Calculated properties

Q: What does r2SCAN+D3(BJ) give for a two-dimensional crystal of 4H-gallium monoselenide (1 layer)?
A: The ΔHf is -0.63 eV per atom.

Task: estimate the r2SCAN+rVV10 result for a two-dimensional crystal of hexagonal boron nitride (P6̄m2, no. 187) (2 layers).
Answer: energy of cleavage 0.40 J/m2

Q: What does rSCAN give for arsenic on the selenium site (site 3 of 3) in a sheet of Sn₃SSe₃Te₂ (11.1% As) (remark: doubtful: the k-mesh, or the interpolation on it, may be too coarse)?
A: The work function Φ is 5.76 eV.

Task: estimate the HSE06 result for the (112̄0) face of trigonal lanthanum yttriate (P3̄m1, no. 164) (5.6 Å film) (remark: doubtful: the cell's symmetry or starting geometry may have kept it from a lower structure).
Answer: E_vac − E_CBM 1.15 eV